First-principles data

W_Si–Si_i defect pair in tungsten disilicide [No. 139] (lowest-energy configuration found) was studied in RPBE + dilute-defect thermodynamics (remark: not checked against measurements; may not be converged with the cell's size), where its effective (Arrhenius) formation energy at 300 °C (stoichiometric crystal) equals 9.00 eV, its effective (Arrhenius) formation energy at 300 °C (0.2 at.% excess Si) equals 10.71 eV and its effective (Arrhenius) formation energy at 300 °C (0.2 at.% excess W) equals 5.84 eV.
C on O's site with added H near the interface of amorphous SiO2 on amorphous InGaZnO4 (model 2) (3.7 Å into the amorphous InGaZnO4 from interface 1) was studied in HISS (remark: one site in one model; one charge is only metastable; the glass itself may hold the carrier; includes a wider rearrangement of the stack; an unsure charge correction; the same calculation in HSE06 missed its lab check), where its transition level above valence band of amorphous InGaZnO4 (+3/+2) equals 3.66 eV.
Within HSE06 ΔSCF on r2SCAN geometries, the (N$_\text{O}$ + Ta$_\text{Hf}$) complex in baddeleyite-type hafnium oxide (charge 0, on the O site with 4 Hf at 2.14 to 2.25 Å, atom: N with 1 Ta at 1.97 Å, 3 Hf at 2.17 to 2.25 Å and 1 O at 2.56 Å, part of the defect) (remark: such values missed their lab check) is found to have a core-level N 1s binding-energy shift (relative to N on O's site at charge -1) of 0.66 eV.
Within ωB97M-V//r2SCAN+rVV10, the reaction Si* + CH3SH(g) → Si(SCH3)* + H* (on O) at a top Si atom (originally bonded to 4 O) on a-SiO$_2$, 1.4 free OH per square nanometre (1.45 nm² supercell) (remark: not checked against measurements; a state may be metastable; another Si also takes a fifth neighbour, which the equation doesn't show; one patch of a glass that a learned potential made; the site is in a strained three-membered ring; the surface is metastable, as it has a lower form) is found to have a reaction energy of the ligand's uptake of -1.27 eV.